Computed values

Task: estimate the ωB97X-D3(BJ) result for gaseous Ru(cyclo[C(C(CH3)2)CHCHC(CH3)CHCH])(chd) (chd: 1,3-cyclohexadiene).
Answer: net dipole moment 1.87 D

Q: What does r²SCAN-D4//ωB97X-D3(BJ) give for the gas-phase dissociation Pd(hfac)2 → Pd(hfac) + hfac (hfac: hexafluoroacetylacetonato) (remark: not checked against measurements)?
A: The energy required to break the bond at T = 0 K is 3.89 eV.